Simulation summary

DFT-HSE06 run on Ba4 Cl3 I2 Sb1 (Cm, #8) (remark: doubtful: the cell and its end members may not have kept one structure) finished: ΔE_mix vs. C2/m Ba4SbI5 and C2/m Ba4SbCl5 = 18.49 meV per atom